DFT results

a-GaZnO (Ga:Zn = 1:5), Zn atom (bonded to 4 O at 1.93 to 2.06 Å), defect-free, quenched sample 5 by LAK on r2SCAN geometries (remark: such values missed their lab check; a learned potential made the glass) -> quadrupole coupling C_Q of ⁶⁷Zn 14.0 MHz
amorphous multicomponent oxide with In, Ga and Zn cations in a mole ratio of 1:3:6, Zn atom (bonded to 4 O at 1.95 to 2.01 Å), defect-free, quenched sample 6 by r2SCAN with semicore states (remark: such values missed their lab check; a learned potential made the glass) -> quadrupole coupling C_Q of ⁶⁷Zn -10.1 MHz
amorphous multicomponent oxide with In, Ga and Zn cations in a mole ratio of 1:1:2, Zn atom (bonded to 3 O and 1 H; to 4 O without the defect; 1.96 Å from the defect) at an O vacancy holding two H (charge +2; as one H on metal and a hydroxyl; the missing O was bonded to 1 Ga and 2 Zn; nearest metals Ga at 1.9 Å, Zn at 2.0 Å, Zn at 2.5 Å, Ga at 3.3 Å and Zn at 3.4 Å) by r²SCAN (remark: such values missed their lab check; a learned potential made the glass) -> quadrupole coupling C_Q of ⁶⁷Zn 35.0 MHz, field-gradient asymmetry η 0.54
a-GaZnO (Ga:Zn = 1:2), Zn atom (bonded to 4 O; 2.59 Å from the defect) at interstitial H (charge +1; as a hydroxyl; nearest metals Zn at 2.4 Å, Zn at 2.5 Å, Zn at 2.6 Å, Zn at 3.2 Å and Zn at 3.2 Å) by LAK on r2SCAN geometries (remark: such values missed their lab check; a learned potential made the glass) -> quadrupole coupling C_Q of ⁶⁷Zn 24.8 MHz
amorphous multicomponent oxide with In, Ga and Zn cations in a mole ratio of 2:1:3, Zn atom (bonded to 4 O at 1.93 to 2.01 Å), defect-free, quenched sample 6 by LAK on r2SCAN geometries (remark: such values missed their lab check; a learned potential made the glass) -> quadrupole coupling C_Q of ⁶⁷Zn 16.2 MHz
amorphous multicomponent oxide with In, Ga and Zn cations in a mole ratio of 3:2:1, Zn atom (bonded to 4 O; to 5 O without the defect; 2.53 Å from the defect) at an O vacancy (charge +2; the missing O was bonded to 2 In, 1 Ga and 1 Zn; nearest metals In at 2.5 Å, Zn at 2.5 Å, In at 2.6 Å, Ga at 3.1 Å and Ga at 3.1 Å) by HSE06 on r2SCAN geometries (remark: such values missed their lab check; a learned potential made the glass) -> quadrupole coupling C_Q of ⁶⁷Zn -33.4 MHz
a-InZnO (In:Zn = 1:2), Zn atom (bonded to 4 O at 1.92 to 2.00 Å) (the higher in coupling of 2 such), defect-free, quenched sample 3 by r2SCAN with semicore states (remark: such values missed their lab check; a learned potential made the glass) -> quadrupole coupling C_Q of ⁶⁷Zn 13.4 MHz
a-GaZnO (Ga:Zn = 1:1), Zn atom (bonded to 5 O at 1.96 to 2.21 Å), defect-free, quenched sample 3 by LAK on r2SCAN geometries (remark: such values missed their lab check; a learned potential made the glass) -> quadrupole coupling C_Q of ⁶⁷Zn -13.2 MHz